* normal Si-Si linkage near the interface of Si-lattice-matched strained Si0.75Ge0.25(001) with SiO2, at a depth of 1.6 Å in the Si0.75Ge0.25 from interface 1: TASK (remark: one site in one model; shallow levels aren't counted) charge state stable throughout the band gap of Si0.75Ge0.25 0.00 e